According to PBEsol, cubic CuMg<sub>3</sub>O<sub>4</sub> (#221) (lattice parameters set to Mg<sub>3</sub>CdO<sub>4</sub> values) has a largest spin moment on one atom of 0.001 μB, a Poisson's ratio (Hill average) of 0.220, a longitudinal speed of sound in a polycrystal of 6.648 km/s, a transverse speed of sound in a polycrystal of 3.981 km/s and an elastic Debye temperature of 596.4 K.

According to rigid-ion Morse (force field), tetragonal CaO<sub>6</sub>SrZr<sub>2</sub> (#123) (under an applied pressure of 15 GPa) has a volume of 13.3 Å³/atom.

According to RPBE, cubic Ba<sub>2</sub>O<sub>6</sub>TiZr (#225) has a hole mass (harmonic mean over directions) of 1.245 m_e.

According to PBEsol, rhombohedral Se<sub>3</sub>TeZn<sub>4</sub> (#160) has an elastic constant C13 of 35.65 GPa, an elastic constant C33 of 110.9 GPa and an elastic constant C44 of 23.64 GPa.

According to PBE, tetragonal NbO<sub>4</sub>Zr (#123) (uniaxial [001] strain of +1.6%) has a lattice constant a of 3.576 Å, a lattice constant c of 5.109 Å, a density of 6.305 g/cm³, a mean distance to the nearest neighbour of 2.188 Å, a shortest distance from O to its first shell of neighbours of 2.183 Å and a longest distance from O to its first shell of neighbours of 2.605 Å.

At the HSE06@PBE level, triclinic Ag<sub>2</sub>Ga<sub>2</sub>S<sub>3</sub>Se (#1) shows a computed band gap of 1.93 eV.

At the PBE+U level, orthorhombic BiMn<sub>2</sub>O<sub>8</sub>Sb<sub>3</sub> (#40) shows a volume of 17.4 Å³/atom.

According to PBE, monoclinic C<sub>6</sub>Cr<sub>2</sub>HfTa<sub>3</sub> (#5) (ferromagnetically ordered) has a magnetic moment of 0.34 μB/atom.

According to PET-MAD-S 1.6 (machine-learned potential), tetragonal Cl<sub>3</sub>PY<sub>2</sub> (#123) ([110] axis strained by +3%, remaining dimensions unchanged) has an energy relative to the unstrained cell of 7.971 meV/atom and a uniaxial stress, positive in tension of 3.087 GPa.

At the PBE level, tetragonal AlRuW (#107) (under an applied pressure of 16 GPa) shows a density of states within about 0.2 eV of the Fermi level of 0.431 states/eV per atom and a mean Fermi velocity of 5.034 10⁵ m/s.

At the PBE level, cubic LaO (#225) (lattice parameters set to NdO values) shows a mean distance to the nearest neighbour of 2.517 Å and a mean distance from the La site to its 6 nearest neighbours of 2.517 Å.

According to GW (G0W0 from LDA), monoclinic H<sub>2</sub>KNaS<sub>2</sub> (#6) (-0.5% (001) biaxial strain) has a computed smallest direct gap of 4.936 eV.